First-principles data

r2SCAN meta-GGA run on CaYPt4In2 (P-6m2) finished: DOS within ~0.4 eV of EF = 0.415 states/eV per atom
WC run on PdFeCl4 (I-4), point defect Cr_Fe, 1 in 4 (remark: doubtful: it includes the strain energy of another functional's geometry) finished: substitution energy E_sub = 0.24 eV
HSE03 run on TiPdZn2 (F-43m), neutral point defect V_Zn (next to 4 Pd and 4 Zn), 32-atom cell finished: DOS within ~0.4 eV of EF = 0.448 states/eV per atom
DFT (PBEsol) run on (010) Ag2ClBr surface (Fmm2), 17.7 Å film finished: conduction band minimum below the vacuum level = 4.59 eV
DFT (PBEsol) run on (11-20) PdPt2NiGe2 surface (P3m1), 8.0 Å film finished: calculated E_gap = 0.00 eV
MACE-MPA-0+D3(BJ) (machine-learned potential) run on Sn2LaBi3Pb2O12 (R3) finished: polycrystalline shear modulus in the Voigt-Reuss-Hill approximation = 27.04 GPa, E_Hill = 71.23 GPa, c11 = 146.4 GPa, c12 = 90.40 GPa, c13 = 40.22 GPa, c33 = 55.45 GPa
PET-OMat-S (machine-learned potential) run on Mg3Lu4Co2 (P2/m) finished: E_form = -0.18 eV atom⁻¹
r2SCAN meta-GGA run on (110) LiScIrSb surface (F-43m), 11.3 Å film finished: nearest-neighbor distance averaged over all atoms = 2.675 Å, film thickness (nucleus to nucleus) = 12.09 Å, shortest interatomic distance = 2.541 Å
HSE06 hybrid DFT run on (101) Zr2N2O surface (I4/mmm), 7.5 Å film finished: surface energy = 1.02 J/m2
MS-PBEl run on MgH4O2At2 (C2/m), point defect N_O, 1 in 8 (remark: doubtful: it includes the strain energy of another functional's geometry) finished: substitution energy E_sub = 3.60 eV
DFT (PBEsol) run on Zn8S4Se3Te (P3m1), P substituting for S (site 3 of 4), 1 in 12 finished: substitution energy E_sub = 2.10 eV
DFT (PBEsol) run on Ba5Ga (P4/mmm) finished: c33 = 14.76 GPa, c44 = 8.65 GPa, ν_VRH = 0.234, aggregate compressional wave velocity VP = 2.201 km s⁻¹, aggregate shear-wave velocity VS = 1.296 km s⁻¹, Debye temperature from elastic constants = 116.8 K
PET-OMat-S (machine-learned potential) run on (100) YInSe3 surface (P21/m), 13.9 Å film finished: surface energy = 0.13 J/m2
DFT (PBEsol) run on (11-20) KN3 surface (R-3m), 10.3 Å film finished: conduction band minimum below the vacuum level = 0.95 eV
HSE06+D3 run on ScPoBr (Pmmn), sheet, 1 layer finished: nearest-neighbor distance averaged over all atoms = 2.780 Å, vertical distance between the top and bottom atoms = 5.790 Å, a-axis lattice constant = 3.995 Å, lattice constant b = 5.992 Å
optB88-vdW run on Cs2SrZn2S4 (C2/m) (remark: doubtful: it includes the strain energy of another functional's geometry) finished: E_form = -1.45 eV atom⁻¹
DFT (PBEsol) run on LiHAlPO5 (P-1), neutral point defect V_Al (site 1 of 2), 36-atom cell, from the pure elements finished: E_f = 13.01 eV
HSE06 hybrid DFT run on (100) BaAuIn2Ge surface (I4mm), 9.3 Å film (remark: doubtful: it includes the strain energy of another functional's geometry) finished: surface energy = 0.67 J/m2
DFT (PBEsol) run on BaPt4B4 (I4/m), (001) surface, 3.5 Å film finished: work function φ = 3.85 eV
PET-MAD-S 1.6 (machine-learned potential) run on Ni2ZrGe2 (I4/mmm), Al substituting for Ge, 1 in 10 finished: substitution energy E_sub = 0.01 eV
r2SCAN meta-GGA run on Mg4AlSn (P4/mmm), neutral point defect V_Sn, 24-atom cell finished: DOS within ~0.4 eV of EF = 0.351 states/eV per atom
r2SCAN meta-GGA run on SrEuAg2Cu2Ge4 (C222) finished: K0 = 78 GPa
DFT (PBEsol) run on Ba4InO, (001) film, about 9 Å thick (on the ordered crystal's own axes) finished: a-axis lattice constant = 7.488 Å, lattice constant b = 7.488 Å, nearest-neighbor distance averaged over all atoms = 2.662 Å, vertical distance between the top and bottom atoms = 7.219 Å
r2SCAN meta-GGA run on Ta3Nb4N7 (I4/mmm), point defect B_N (site 4 of 4), 7.14% B finished: DOS within ~0.4 eV of EF = 0.385 states/eV per atom